PBEsol on HSE06 geometries predicts that Cu on Zn's site next to N on O's site in wurtzite ZnO (P63mc) (charge -1, spin 1/2, about C3v symmetry, nucleus: Zn with 4 O at 1.95 to 1.99 Å, 3.22 Å from the atom with the most spin, mean of 6 alike) (remark: the isotropic part lacks core polarization) has a ⁶⁷Zn isotropic hyperfine interaction A<sub>iso</sub> of -1.76 MHz and a Zn-67 anisotropic HFCC A<sub>dip</sub> (A∥ = A<sub>iso</sub> + 2A_dip) of 0.09 MHz.
r2SCAN on HSE06 geometries predicts that the W–Li complex (W<sub>In</sub>–Li<sub>Zn</sub>) in indium gallium zinc oxide (P2/m) (Ga and Zn ordered in rows, charge +1, spin 1/2, on the In site with 6 O at a mean 2.19 Å, about C1 symmetry, nucleus: Zn with 4 O at 1.94 to 2.06 Å, 3.51 Å from the atom with the most spin) (remark: sensitive to the k-mesh; the isotropic part lacks core polarization) has a ⁶⁷Zn isotropic hyperfine interaction A<sub>iso</sub> of 4.94 MHz and a Zn-67 anisotropic HFCC A<sub>dip</sub> (A∥ = A<sub>iso</sub> + 2A_dip) of 0.29 MHz.
PBEsol on HSE06 geometries predicts that a Zn-for-Ge substitution in rutile germanium oxide (P4<sub>2</sub>/mnm) (charge 0, spin 1, about Cs symmetry, nucleus: Zn with 6 O at 1.94 to 2.09 Å, part of the defect, 2.09 Å from the atom with the most spin) (remark: another electronic state than HSE06's; the isotropic part lacks core polarization) has a ⁶⁷Zn isotropic hyperfine interaction A<sub>iso</sub> of -15.2 MHz and a Zn-67 anisotropic HFCC A<sub>dip</sub> (A∥ = A<sub>iso</sub> + 2A_dip) of 5.85 MHz.
DD-PBE0 on HSE06 geometries gives the Zn–Ga complex (Zn<sub>Sn</sub>–Ga<sub>Sn</sub>) in rutile stannic oxide (P4<sub>2</sub>/mnm) (charge -2, spin 1/2, about Cs symmetry, nucleus: Zn with 6 O at 2.04 to 2.29 Å, part of the defect, 2.29 Å from the atom with the most spin) (remark: the isotropic part lacks core polarization) a ⁶⁷Zn isotropic hyperfine interaction A<sub>iso</sub> of -5.17 MHz and a Zn-67 anisotropic HFCC A<sub>dip</sub> (A∥ = A<sub>iso</sub> + 2A_dip) of -0.22 MHz.